Computed values

When ytterbium hexaboride (YbB$_{6}$) (Pm$\bar{3}$m) is calculated with r²SCAN+rVV10, the longitudinal velocity of sound is 7.03 km s⁻¹, the shear wave velocity is 3.96 km s⁻¹ and the θ$_{D}$ is 560 K. As measured, it has a Debye temperature of 265 K.

When 1T-chromium ditelluride (P$\bar{3}$m1) is calculated with PBE+U, the longitudinal velocity of sound is 2.63 km s⁻¹, the shear wave velocity is 0.981 km s⁻¹ and the θ$_{D}$ is 105 K.

When chalcopyrite zinc germanium diarsenide is calculated with PBE+D3, the longitudinal velocity of sound is 4.74 km s⁻¹, the shear wave velocity is 2.72 km s⁻¹ and the θ$_{D}$ is 316 K. When it is measured, the transverse speed of sound is 2.73 km/s and the Debye temperature is 263 K (from elastic constants).

When sapphire (aluminum(III) oxide) is calculated with r²SCAN, the longitudinal velocity of sound is 10.9 km s⁻¹, the shear wave velocity is 6.43 km s⁻¹ and the θ$_{D}$ is 1038 K. As measured, it has a longitudinal speed of sound of 10.84 km/s (corundum, isotropic polycrystalline average), a transverse speed of sound of 6.373 km/s (polycrystal, Lucalox) and a Debye temperature of 1041 K (sapphire, single crystal).